{"compound": "interstitial H in a non-crystalline In-Hf-Zn mixed oxide (In:Hf:Zn = 3:1:2 by moles of metal)", "system": "model 3 (145 atoms/cell)", "method": "r2SCAN + transition-state theory", "remark": "a learned potential made the glass; the activation energy is too high, to judge by measurements on In-Ga-Zn oxides", "E_a(D) of the defect (q = +1, 100–400 °C) [eV]": 1.18, "lg(D_0 / cm² s⁻¹), charge state +1, Arrhenius fit over 100–400 °C": -2.0}
{"compound": "interstitial H in amorphous In-Ga-Zn oxide (In:Ga:Zn = 2:2:1)", "system": "168-atom sample no. 7", "method": "HISS + transition-state theory with r2SCAN prefactors", "remark": "a learned potential made the glass; the activation energy is too high, to judge by measurements", "E_a(D) of the defect (q = +1, 100–400 °C) [eV]": 1.11, "lg(D_0 / cm² s⁻¹), charge state +1, Arrhenius fit over 100–400 °C": -1.8}